Calculated properties

Task: estimate the PBEsol with a finer k-mesh on r2SCAN+rVV10 geometries result for (001)-oriented polar orthorhombic Hf0.5Zr0.5O2 (space group Pca2_1) between short-circuited (110)-oriented molybdenum electrodes (8 cation planes thick, ordered alloy, bcc Mo strained to fit the film, abrupt single-domain model, polarization counted from cubic fluorite, with 1/6 O removed for each outermost cation at its top interface, polarized away from the top interface) (remark: not checked against measurements; includes any change in the interface's reconstruction).
Answer: energy of the oxygen-poor interface relative to the stoichiometric one (uncorrected, chemical potential set by O2 at 0 K) 4.23 eV per O removed